DFT results

* SiO2 (P42/mnm), rutile-type structure, in tension along [110], other stresses relaxed: r²SCAN (remark: past the first instability in r2SCAN) length of the most stretched Si–O bond at 20% tensile strain 2.375 Å